## orthorhombic InGa3P2Bi2 [Amm2]
HSE06 results
lowest zone-centre optic mode frequency (negative when imaginary): 35.71 cm⁻¹